Compound & Space group & Case & Functional & Remark & Result \\
\hline
Ru(0001)-(2×2) with 0.25 ML of O in hcp sites & - & Ga atom (in C4H10Ga; bonded to 2 C, and to 3 Ru of the surface) of reacted GaEt3 (split into C4H10Ga (on Ru) and C2H5 (on Ru)), surface coverage 0.99 nm⁻² & RPBE ΔSCF on r²SCAN+rVV10 geometries & not checked against measurements; other products may be lower & core-level Ga 2p3/2 binding-energy shift (relative to Ga bonded to 3 C in gaseous GaEt3, after adding the adsorbate-free surface's work function) -1.66 eV \\
K3Au5Pb & Imma & r2SCAN structure, axes a < c < b & PBEsol + Boltzmann transport with a constant mean free path & not checked against measurements & transverse Lorentz-force magnetoresistance Δρ/ρ (mean over three axes, B × MFP = 100 T nm) 4.7 %; transverse Lorentz-force magnetoresistance Δρ/ρ (mean over three axes, B × MFP = 1000 T nm) 110 %; orbital magnetoresistance with field parallel to current (average of three axes, B times mean free path = 100 T nm) 2.7 %; orbital magnetoresistance with field parallel to current (average of three axes, B times mean free path = 1000 T nm) 38 % \\
Si(OH)F$_{2}$–OSiH$_{3}$ + H$_{3}$O⁺(aq) (Si–O acid hydrolysis, SiO$_{2}$ cluster model) & - & with 3 extra explicit water molecules and 1 M etchant, via an associative route & ωB97M-V/SMD//B3LYP-D4 & this method missed its lab check; probably too high, as the hydronium must stay beside the bond & ΔG‡ component at 25 °C from the electronic energy in vacuum 29.2 kJ/mol; ΔΔG‡_solv (continuum model, 25 °C) -20.8 kJ/mol; zero-point energy contribution to the Gibbs free energy of activation at 25 °C 5.2 kJ/mol; thermal enthalpy part of the Gibbs energy barrier at 25 °C -6.2 kJ/mol; contribution of the entropy of activation to ΔG‡ at 25 °C (−TΔS‡) 66.3 kJ/mol \\
4-atom molybdenum cluster on the α-cristobalite SiO$_{2}$(101) surface functionalized with 4.9 NH$_{2}$ groups per nm² & - & lowest-energy geometry found, no chemical reaction with the support & rev-vdW-DF2 & the same calculation in r2SCAN+rVV10 missed its lab check; may include a change of the surface itself; rests on an intact structure that is metastable against reacting with the surface; the surface is metastable, as it has a lower form & adatom detachment energy (one atom, final state an isolated adatom) 4.54 eV \\
amorphous multicomponent oxide with In, Ga and Zn cations in a mole ratio of 1:1:2 & - & O atom (bonded to 1 In and 3 Zn; 3.09 Å from the defect) at interstitial H (charge +1; as a hydroxyl; nearest metals Ga at 2.3 Å, Zn at 2.4 Å, Ga at 2.7 Å, Zn at 2.9 Å and Ga at 3.6 Å) & HSE06 on r²SCAN geometries & such values missed their lab check; a learned potential made the glass & ¹⁷O quadrupole coupling constant (C_Q) 0.73 MHz \\
near-interface oxygen vacancy at SiO$_{2}$/4H-SiC(11-20) & - & 2.2 Å from interface 2 in a-SiO$_{2}$, coordinated by 2 Si & HSE & one site in one model; one charge is only metastable; not converged with the cell's size; this method missed its lab check; includes rebonding & ΔQ (+2/0) 10.8 amu^½ Å \\
wz-GaN with a cation-site Sc concentration of 25% & - & 0 GPa, Ga$_{36}$Sc$_{12}$N$_{48}$ quasirandom supercell, single configuration & r²SCAN+rVV10 & - & cell length a 3.267 Å; c-axis lattice parameter 5.192 Å \\
B out-diffusion at Al-terminated Al$_{3}$Ta(110) & - & B coverage 1.4 nm⁻², lowest-energy subsurface site (depth ≤ 2.15 Å) → lowest-energy adsorption site & RPBE + harmonic transition-state theory on rescaled rev-vdW-DF2 geometries and vibrations & not checked against measurements; a lower route may have been missed; the saddle leads to a state with a displaced host atom & log₁₀ rate constant (s⁻¹) at 200 °C -0.6; log₁₀ rate constant (s⁻¹) at 300 °C 1.8; log₁₀ rate constant (s⁻¹) at 400 °C 3.6 \\
cubic RhAl & #221 & atomic site-swapping disorder, chemical long-range order 0.51 on a scale from 0 for random to 1 for ordered & GGA-PBEsol & the lattice partly rebuilt itself on relaxing; a cell changed shape, which a film might not allow; not fully relaxed & root mean square deviation (RMSD) of atomic positions from the lattice sites 0.39 Å; largest principal strain against the perfect crystal at equal volume (in any cell, uncertain by up to 2 points) 9.4 % \\
gas-phase reaction SnMe(NMe2)3 + NH3 → Sn(NH2)(NMe2)3 + CH4 & - & - & transition-state theory on ωB97M(2)//PBE0-D3(BJ) & not checked against measurements; the barrier from the reactants' complex may be much higher & log10 k$_{eff}$ (s⁻¹) per molecule at 100 Pa co-reactant pressure and 200 °C -16.7; log10 k$_{eff}$ (s⁻¹) per molecule at 100 Pa co-reactant pressure and 300 °C -13.3; log10 k$_{eff}$ (s⁻¹) per molecule at 100 Pa co-reactant pressure and 400 °C -10.9 \\
m-ZrO$_{2}$ & - & Fe in an interstitial position ($\mathrm{Fe_{i}}$) & DD-RSH-CAM & a lower state may be missing; this method missed its lab check on levels & emission linewidth at room temperature for electron capture by the +3 charge state 0.86 eV \\
third transition state in the aqueous cleavage of the Si-N bond of Si(NH2)2-NH in the ring Si(NH2)2NH(SiH2NH)2 (a cluster model of silicon nitride) by water & - & 3 further explicit waters, in pure water, associative path; at this point: Si-N breaks and H transfer & B3LYP-D4/C-PCM & - & Si-N bond distance (bond to the leaving group) 2.059 Å; imaginary frequency (absolute value) 305 cm^-1 \\
Si & - & pair made of a substitutional In dopant and a substitutional In dopant ($\mathrm{In_{Si}}$–$\mathrm{In_{Si}}$), charge -1, spin 1/2, about D3d symmetry, nucleus: Si with 4 Si at 2.33 to 2.36 Å, 3.92 Å from the atom with the most spin, mean of 12 alike & PBEsol on HSE06 geometries & the isotropic part lacks core polarization & Fermi-contact hyperfine coupling a for silicon-29 0.29 MHz; axial component b of the ²⁹Si hyperfine tensor (A∥ = a + 2b) 0.16 MHz \\
Ru(CO)$_{4}$* on mixed Ru/Si-terminated RuSi(110) (CsCl structure) & - & - & optB88-vdW//rev-vdW-DF2 & the same calculation in rev-vdW-DF2 missed its lab check & chemisorption or physisorption energy (negative if bound) -3.24 eV; energy of formation from Ru(s), CH$_{4}$(g), H$_{2}$O(g) and H$_{2}$(g) 5.33 eV \\
free-standing (111) slab of polar orthorhombic (Pca21) Hf$_{0.5}$Zr$_{0.5}$O$_{2}$ with 5 cation layers & - & P ∥ c, alternating Hf/Zr planes, 1 H$_{2}$O(ads) per face and 1 H⁺ moved (P+ face → P− face) per 45 Å² & r²SCAN+rVV10 & not checked against measurements; sensitive to the arrangement of H; the k-mesh can miss a band edge & ionization energy I at the face with positive polarization charge 6.58 eV; IP on the negative side of the polarization 5.90 eV; electron affinity of the positive polar surface 2.46 eV; electron affinity E$_{vac}$ − E$_{C}$ on the side with negative bound polarization charge 1.78 eV; calculated band gap (counting any surface states) 4.11 eV \\
fcc Cu(100) with one adsorbed Cu atom per cell & - & 102 Å² surface cell & LAK + Boltzmann transport & the same calculation in r2SCAN missed its lab check & drift-momentum loss fraction 1 − p on electron scattering (specular = 0) 0.152; thickness-normalized surface resistivity contribution, Δρ·t per surface, thick film 1.73 μΩ cm nm; diffuse scattering cross-section per defect, σ$_{diff}$ 14.8 Å²; defect-induced increase in the resistivity-thickness product, scaled to a defect density of 1 nm⁻² 1.69 μΩ cm nm \\